Simulation summary

According to GW (G0W0@PBEsol), Ga2AlP2As (space group #119) has a theoretical band gap of 2.00 eV. According to vdW-DF-C09, hcp Tl has a theoretical band gap of 0.00 eV. In experiments on it, the band gap is 0 eV (a metal, no gap). At the DFT-PBEsol level, Hf2TiCN2 (space group #164) shows a resistivity times mean free path, ρλ (in the basal plane) of 8.831 10⁻¹⁶ Ω m², a resistivity times mean free path, ρλ (along c) of 11.21 10⁻¹⁶ Ω m², a Poisson's ratio (Hill average) of 0.219, a longitudinal speed of sound in a polycrystal of 6.812 km/s, a transverse speed of sound in a polycrystal of 4.085 km/s and an elastic Debye temperature of 604.7 K. According to DFT-PBEsol, ordered Mg0.5Hg0.5S (space group #115) has a mean electron effective mass of 0.15 electron masses. At the PW91 level, ZnSiN2 (space group #160) (-4.5% biaxial strain in the (0001) plane) shows a theoretical smallest direct gap of 0.968 eV. According to PET-OMAD-S (machine-learned potential), HfZr2C2N (space group P3m1) has an elastic constant C44 of 179.5 GPa, a Poisson's ratio (Hill average) of 0.219, a longitudinal speed of sound in a polycrystal of 7.003 km/s, a transverse speed of sound in a polycrystal of 4.199 km/s and an elastic Debye temperature of 599.7 K. According to DFT-r2SCAN, ordered Mg2Si0.5Ge0.5 (space group #123) has an energy of mixing from Mg2Si and Mg2Ge in the Fm-3m structure of -0.005 meV/atom. At the DFT-PBEsol level, kotulskite (PdTe) (space group #194) (remark: doubtful) shows a mean Fermi velocity of 5.130 10⁵ m/s. At the DFT-r2SCAN level, RhGa3 (space group #221) (on the lattice of RhAl3) shows a density of states within about 0.2 eV of the Fermi level of 0.492 states/eV per atom. According to DFT-PBEsol, CaCN2 (space group #166) (+3% uniaxial strain along [0001]) has a lattice constant a of 3.612 Å, a lattice constant c of 15.22 Å, a density of 2.320 g/cm³, a mean distance to the nearest neighbour of 1.542 Å, a shortest distance from Ca to its first shell of neighbours of 2.457 Å and a longest distance from Ca to its first shell of neighbours of 2.457 Å. Measurements on unstrained CaCN2 (F5_1 type, R-3m) find a = 3.68, c = 14.88 Å. Measurements on unstrained CaCN2 (R-3m) find a density of 2.29 g/cm³ (given as specific gravity). At the HSE06@PBE level, CsAu (space group #221) (-2.4% biaxial strain in the (110) plane) shows a theoretical band gap of 0.92 eV. Experimentally, unstrained CsAu (CsCl type, Pm-3m) has an optical gap of 2.6 eV (298 K). At the EAM (force field) level, L12 TaCo3 (-1% uniaxial strain along [001]) shows an energy relative to the unstrained cell of 0.536 meV/atom and a uniaxial stress, positive in tension of -1.381 GPa.